Calculated properties

crystal, symmetry, system, functional, result
HfRhAl, Pnma, "In substituting for Al, 1 in 8", DFT (r2SCAN), density of states within about 0.4 eV of the Fermi level 0.462 states/eV per atom
ZrFe, Pm-3m, -, PBEsol+DMFT, largest lasting moment of a d shell in the paramagnet 0.305 μB; largest instantaneous moment of a d shell 1.711 μB